With HSE06+D3, we obtain for solid hydrogen peroxide (HO) (+0.8% (110) biaxial strain) (remark: without LO-TO splitting) a highest-frequency Γ mode without LO–TO splitting of 3432 cm⁻¹.
With r²SCAN, we obtain for Ba2AuCu (Fm-3m) (remark: without LO-TO splitting) a highest-frequency Γ mode without LO–TO splitting of 86 cm⁻¹.
Calculations on ScZrZn (P4/nmm) with HSE06 (remark: without LO-TO splitting) yield a highest-frequency Γ mode without LO–TO splitting of 212 cm⁻¹.
Calculations on Ga4AlN4Sb (R3m) with r²SCAN (remark: without LO-TO splitting) yield a highest-frequency Γ mode without LO–TO splitting of 725 cm⁻¹.